Calculations on CoFe2Ni4Pd [C2/m, monoclinic] (+1.5% uniaxial strain along [010]) with EAM (force field) yield a strain-induced change in total energy of 0.672 meV atom⁻¹ and a σ_uniaxial (tensile > 0) of 1.266 GPa.
Calculations on dimolybdenum trisulfide [P21/m, monoclinic] (-1.2% biaxial strain in the (100) plane) with DFT (PBE) yield a D(E) averaged from about 0.2 eV below to about 0.2 eV above EF of 0.434 states/eV per atom, a strain-induced change in total energy of 3.555 meV atom⁻¹ and a ⟨σ∥⟩ (tension positive) of -2.725 GPa.
With optB88-vdW, we obtain for Al5P2As3 [R3m] a harmonic mean of the directional hole effective masses of 0.318 m0.
With MACE-MPA-0 (machine-learned potential), we obtain for CsLaO6Sn2 [I-42m, tetragonal] an E_form of -2.1 eV per atom.
Calculations on CNRuV [P3m1, trigonal] with r2SCAN meta-GGA yield a computed Eg of 0.0 eV.
With GW (G₀W₀@PBE), we obtain for Hg3S2Te [C2, monoclinic] (+1.2% biaxial strain in the (100) plane) a computed minimum direct energy gap of 1.195 eV.
With DFT (PBEsol), we obtain for Ag3AuIn3Sb [Pmm2, orthorhombic] a volumetric mass density of 9.726 g/cm³, an avg. NN distance rNN of 2.868 Å, an a of 4.265 Å, a cell parameter along the b axis of 8.886 Å, a length of lattice vector c of 4.446 Å and an average distance from the Au site to its 6 nearest neighbors of 2.865 Å.
Calculations on GeSiTa [I4mm, tetragonal] with MACE-MPA-0 (machine-learned potential) yield a minimum optical phonon frequency ω_min at the Γ point (imaginary modes negative) of 138.8 cm-1.
Calculations on cotunnite-type barium iodide (+1.5% biaxial strain in the (001) plane) with PBE0@PBE yield a computed minimum direct energy gap of 5.237 eV.
With PET-OMat-S (machine-learned potential), we obtain for CoFe2Rh [Cmcm, orthorhombic] (+3% biaxial strain in the (001) plane) an average volume per atom of 13 Å³ per atom.
With PBE+U, we obtain for Cr3O8TaTl2 [R-3m, rhombohedral] an E_form of -2.1 eV per atom.
Calculations on ordered Ba0.5Ca0.5TiO3 [P4mm, tetragonal] (-1% uniaxial strain along [110]) with DFT (PBE) (remark: doubtful) yield a me* of 0.73 m0.